Computed values

Q: What does LDA give for IrNi3Si4 (space group Pm) (+1.5% biaxial strain in the (010) plane)?
A: The calculated band gap Eg is 0.00 eV.

Q: What does PET-OMat-S (machine-learned potential) give for Mo5N6Ru (space group No. 164)?
A: The elastic tensor component C44 is 239.2 GPa.

Q: What does PBE give for an isolated sheet of Cl4CuFe?
A: The electronic DOS in a window of about ±0.2 eV centered on the Fermi energy is 0.578 states/eV per atom, the spin polarisation near the Fermi level is -97.40 % and the maximum spin magnetic moment on a single atom is 3.800 μB.

Task: estimate the TPSS result for LiNRu (space group No. 186).
Answer: K0 102 GPa

Q: What does SevenNet-0 (machine-learned potential) give for tantalum trialuminide (TaAl3) (space group No. 221) (on the lattice of TaIr3) (remark: without LO-TO splitting)?
A: The top zone-centre optical mode is 302 1/cm.

Task: estimate the SevenNet-0 (machine-learned potential) result for InGa2AlO6 (space group R3).
Answer: ΔEf -2.05 eV per atom

Q: What does r2SCAN give for LaPbAlZrO6 (space group F-43m)?
A: The D_calc is 7.470 g/cm³, the mean nearest-neighbor separation is 2.095 angstrom, the a-axis length is 7.927 angstrom and the average nearest-neighbor distance at the 6-coordinate Zr site is 2.067 angstrom.

Q: What does WC give for NbO6ScSr2 (space group No. 38) (+3% biaxial strain in the (010) plane, other dimensions held)?
A: The strain energy is 23.01 meV atom⁻¹ and the average in-plane normal stress (+ tensile, − compressive) is 8.374 GPa.

Q: What does LDA give for Ca5ZnO6 (space group P-3m1)?
A: The low-frequency dielectric constant is 18.2.

Q: What does LDA give for an isolated sheet of Ga5InTe6 (+2.4% biaxial strain in its plane)?
A: The harmonic mean of the directional hole effective masses is 0.956 m_0.

Task: estimate the PBEsol result for O8TiZr3 (space group No. 115) (at 2 GPa).
Answer: calculated band gap Eg 2.29 eV

Task: estimate the r2SCAN result for F6NiTi (space group No. 225) (on the lattice of NiZrF6).
Answer: calculated band gap Eg 2.95 eV

Q: What does LDA (VWN) give for SnTiTe4 (space group P-3m1) (at 3 GPa)?
A: The electronic DOS in a window of about ±0.2 eV centered on the Fermi energy is 0.583 states/eV per atom.

Q: What does vdW-DF-cx give for NbO4V (space group No. 109)?
A: The total magnetic moment per atom is 0.33 μB per atom.

Q: What does MACE-MPA-0 (machine-learned potential) give for CoAl2 (space group P-3m1) (at 2 GPa) (remark: without LO-TO splitting)?
A: The top zone-centre optical mode is 317 1/cm.

Q: What does PBE+D3(BJ) give for P2Te3 (space group No. 62) (-2% biaxial strain in the (100) plane)?
A: The distance from tellurium to the furthest atom in its first coordination sphere is 3.011 angstrom and the strain perpendicular to the (100) plane is 1.526 %.

Q: What does revPBE give for a sheet of PtSe2 (+2.4% biaxial strain in its plane)?
A: The strain energy is 12.93 meV atom⁻¹ and the average in-plane stress σ2D (+ tensile, − compressive) is 1.888 N/m.

Task: estimate the WC result for Ga2PSb (space group No. 115) (+1.5% biaxial strain in the (001) plane) (remark: doubtful: the gap is so narrow that the bands may be crossed or inverted).
Answer: calculated band gap Eg 0.04 eV

Q: What does MACE-MPA-0 (machine-learned potential) give for MgTe2Zn (space group No. 8)?
A: The ΔEf is -0.69 eV per atom.

Task: estimate the PBEsol result for CoFeO8Ti4 (space group No. 216) (remark: doubtful).
Answer: mean nearest-neighbor separation 1.950 angstrom and average nearest-neighbor distance at the 4-coordinate Co site 1.906 angstrom

Q: What does PET-OMAD-S+D3(BJ) (machine-learned potential) give for In2SeS (space group P-3m1)?
A: The atomic volume is 26.1 Å³ per atom.

Task: estimate the PBEsol result for MnAu2 (space group I4/mmm).
Answer: a-axis length 3.339 angstrom, lattice parameter c 8.651 angstrom, D_calc 15.46 g/cm³, mean nearest-neighbor separation 2.740 angstrom, minimum first-shell distance around Au 2.740 angstrom and distance from gold to the furthest atom in its first coordination sphere 2.936 angstrom
In the lab, it shows a = 3.359, c = 8.746 Å (C11b) and a density of 15.33 g/cm³ (body-centred tetragonal, powder, Debye-Scherrer X-ray diffraction).

Q: What does LDA give for rock-salt lanthanum monophosphide?
A: The K0 is 83 GPa.
In experiments on it, the bulk modulus is 67 GPa.

Task: estimate the LDA result for CaPt2 (space group No. 227) (on the lattice of CaAl2).
Answer: electronic DOS in a window of about ±0.2 eV centered on the Fermi energy 0.738 states/eV per atom